Simulation summary

Task: estimate the GGA-PBE result for SbGaPAs (R3m, No. 160).
Answer: electronic DOS in a window of about ±0.2 eV centered on the Fermi energy 0.208 states/eV per atom and mean Fermi velocity ⟨v$_{F}$⟩ 4.090 10⁵ m/s

Task: estimate the rSCAN result for ZrReS$_{2}$Te$_{2}$ (P-6m2, No. 187).
Answer: electronic DOS in a window of about ±0.2 eV centered on the Fermi energy 0.920 states/eV per atom

Q: What does GGA-PBE give for MnFePt$_{3}$Ni$_{3}$ (P-4m2, No. 115) (+3% biaxial strain parallel to (001), zero out-of-plane strain)?
A: The electronic DOS in a window of about ±0.2 eV centered on the Fermi energy is 0.658 states/eV per atom, the near-E$_{F}$ spin polarization is -33.99 %, the maximum local spin moment is 3.773 Bohr magnetons, the strain energy E$_{s}$ is 29.01 meV/atom and the average in-plane normal stress (+ tensile, − compressive) is 10.98 GPa.

Task: estimate the DFT-LDA result for Si2VMo2N5 (R3m) (+1.5% uniaxial strain along [0001], other dimensions held).
Answer: electronic DOS in a window of about ±0.2 eV centered on the Fermi energy 0.428 states/eV per atom